Formula, System, Method, Remark, Shortest distance from the molecule's C to the surface's Ru [Å], Elevation of the precursor's Co above the highest non-hydrogen atom of the undisturbed layer [Å], sum of the Bader net atomic charges over the adsorbed molecule [e]
bare Ru(0001) slab, "dicarbonyl(cyclopentadienyl)cobalt adsorbed on a full inhibitor layer of butanethiol (bound by BuSH → C4H9S* + ½ H2; 5.7 per nm²), less one molecule per cell,, in-plane cell area 1.57 nm²", r2SCAN+rVV10, it binds more strongly between the inhibitors, 3.19, -1.9, -0.10